We ran TASK on a V_As–S complex near the Al2O3/cation-terminated In0.5Ga0.5As(001) interface (2.0 Å into the In0.5Ga0.5As from interface 1, the upper cation-terminated (001) face of In0.5Ga0.5As against Al2O3) (remark: one site in one model; shallow levels aren't counted) and found that its stable charge across the gap of In0.5Ga0.5As is 1 e.